First-principles data

[r2SCAN+U] FeMnAgO4 (No. 10): G = 30 GPa, Young's modulus E = 80 GPa